First-principles data

Calculations on a (1 0 0)-oriented Y3Ag2 surface [No. 127] (12.5 Å thick layer) with DFT (PBE) yield a ⟨dNN⟩ of 2.994 angstrom, a film thickness t from the outermost nuclear positions of 10.28 angstrom and a minimum nearest-neighbour distance of 2.911 angstrom. With r2SCAN+D3(BJ), we obtain for a free-standing 2D crystal of HfSn2SSe5 [No. 8] (1L) a ⟨dNN⟩ of 2.652 angstrom, a thickness excluding van der Waals radii of 3.216 angstrom, a length of lattice vector a of 3.765 angstrom and a unit-cell parameter b of 19.76 angstrom. Calculations on the (11-20) surface of WC-type MoN [P-6m2] (8.6 Å film) with DFT (PBE) yield a ⟨dNN⟩ of 2.124 angstrom, a film thickness t from the outermost nuclear positions of 7.064 angstrom and a minimum nearest-neighbour distance of 2.084 angstrom. Calculations on a (0 1 0)-oriented AgS surface [No. 15] (8.5 Å thick layer) with DFT (PBEsol) yield a ⟨dNN⟩ of 2.470 angstrom, a film thickness t from the outermost nuclear positions of 5.556 angstrom and a minimum nearest-neighbour distance of 2.458 angstrom. Calculations on a (1 0 0)-oriented ThCo2As2 surface [No. 129] (8.3 Å thick layer) with DFT (PBEsol) yield a ⟨dNN⟩ of 2.411 angstrom, a film thickness t from the outermost nuclear positions of 6.798 angstrom and a minimum nearest-neighbour distance of 2.280 angstrom. With DFT (PBE), we obtain for a (110) slab of Sc2BC2 (about 9 Å thick, with beryllium in place of the outermost scandium) a ⟨dNN⟩ of 1.687 angstrom, a thickness excluding van der Waals radii of 6.948 angstrom and a distance from a substituted site to the nearest host atom in the film of 1.748 angstrom. With DFT (PBE), we obtain for a (0 0 1)-oriented C54 TiSi2 surface [No. 70] (10.7 Å thick layer) a ⟨dNN⟩ of 2.520 angstrom, a film thickness t from the outermost nuclear positions of 8.557 angstrom and a minimum nearest-neighbour distance of 2.491 angstrom. With DFT (LDA), we obtain for a (1 0 0)-oriented InAl2AsSb2 surface [No. 119] (6.4 Å thick layer) a ⟨dNN⟩ of 2.586 angstrom, a film thickness t from the outermost nuclear positions of 5.063 angstrom and a minimum nearest-neighbour distance of 2.442 angstrom. With DFT (PBEsol), we obtain for a (0 1 0)-oriented HfTaSi surface [No. 46] (9.5 Å thick layer) a ⟨dNN⟩ of 2.610 angstrom, a film thickness t from the outermost nuclear positions of 8.077 angstrom and a minimum nearest-neighbour distance of 2.459 angstrom. Calculations on a (11-20)-oriented RuIrCo surface [No. 156] (6.6 Å thick layer) with DFT (LDA) yield a ⟨dNN⟩ of 2.438 angstrom, a film thickness t from the outermost nuclear positions of 5.070 angstrom and a minimum nearest-neighbour distance of 2.355 angstrom. Calculations on a (1 0 0)-oriented RuIrO4 surface [No. 113] (6.7 Å thick layer) with DFT (r2SCAN) yield a ⟨dNN⟩ of 1.927 angstrom, a film thickness t from the outermost nuclear positions of 6.348 angstrom and a minimum nearest-neighbour distance of 1.887 angstrom. With DFT (PBE), we obtain for a (11-20)-oriented Ti4SiPd surface [No. 187] (9.0 Å thick layer) a ⟨dNN⟩ of 2.558 angstrom, a film thickness t from the outermost nuclear positions of 7.034 angstrom and a minimum nearest-neighbour distance of 2.505 angstrom.